1. Sb3Se2 [R-3m]: r2SCAN atomic volume 28.4 Å^3/atom